DFT results

Compound & System & Functional & Remark & Nuclear quadrupole coupling constant C_Q of ¹⁷O [MHz] \\
\hline
glassy InGaZnO$_{4}$ & O atom (bonded to 1 In, 1 Ga and 1 Zn; 3.72 Å from the defect) at interstitial H (charge -1; as H on metal; nearest metals Zn at 1.6 Å, Ga at 1.7 Å, Zn at 3.0 Å, Zn at 3.2 Å and Ga at 3.3 Å) & LAK on r2SCAN geometries & such values missed their lab check; a learned potential made the glass; usually not the lowest form at this charge & 4.59 \\